| Compound | Space group | Theory | Largest long-lived d-shell local moment in the paramagnetic state [μB] | Largest instantaneous d-shell magnetic moment [μB] | Quasiparticle mass renormalization |
|---|---|---|---|---|---|
| Mn$_3$Cr$_8$Si$_5$ | Pm-3m | PBEsol+DMFT | 1.794 | 2.479 | 2.589 |